Task: estimate the DFT-HSE06 result for As on N's site next to Be on Ga's site in wurtzite GaN [P63mc] (charge 0, spin 1/2, about Cs symmetry, nucleus: Ga with 4 N at 1.94 to 1.95 Å, 4.77 Å from the atom with the most spin, mean of 2 alike) (remark: the sign means little, as η is near 1).
Answer: quadrupole coupling eQVzz/h of ⁶⁹Ga 3.20 MHz and field-gradient asymmetry η 0.97

Task: estimate the PBEsol on HSE06 geometries result for a silver-for-gallium substitution (Ag_Ga) in monoclinic gallium sesquioxide (charge -1, spin 1/2, on the Ga site with 6 O at a mean 2.00 Å, about C1 symmetry, nucleus: Ga with 6 O at 1.95 to 2.10 Å, 3.14 Å from the atom with the most spin).
Answer: quadrupole coupling eQVzz/h of ⁶⁹Ga 13.8 MHz and net spin on the atom (in its Voronoi cell) -0.001 electrons